Compound  Symmetry  Method  Remark  Energy relative to the R3m structure [meV/atom]
Te2Se  Pnnm  PBEsol+D3  doubtful: it includes the strain energy of another functional's geometry  88.44
GeC  P42/mnm  GFN1-xTB (tight binding)  -  83.24